We ran r²SCAN+rVV10 on the etch step *GaCl + *N + HF(g) + HF(g) → *GaCl-F + *N-H + HF(g), where F is shared with Ga and Ga (HF splitting its H-F bond over GaCl and N, with a second HF as the proton's relay) on GaN(0001) at θ(Cl) = 0.75 ML with respect to top-layer Ga (site with one N atom initially bonded to four Ga atoms (1.93, 1.94, 1.95, 1.98 Å), 1.05 nm² surface cell) (remark: other bonds change too; the polar slab has an unscreened field) and found that its zero-point correction to the co-adsorption energy of both molecules before reaction is 0.08 eV.